Calculated properties

Within r²SCAN+rVV10, CsTbTe4 (No. 125) is found to have an average electron effective mass of 0.59 m0.